At the DFT-LDA level, WVS4 (Pmmn, orthorhombic) shows a density of states within about 0.4 eV of the Fermi level of 0.456 states/eV per atom.